Task: estimate the transition-state theory on optB88-vdW//r2SCAN+rVV10 result for the reaction RuO4 → RuO3* + O* at a full inhibitor layer of methanethiol (bound by MeSH → CH3S* + ½ H2; 6.2 per nm²) on clean TiN(100) (1.78 nm² cell, gas at 10 Pa) (remark: not checked against measurements; from a constrained structure, not a true saddle; includes a rearrangement of the surface; with estimated vibrations).
Answer: log10 of the reverse rate constant in s⁻¹ at 250 °C 12.4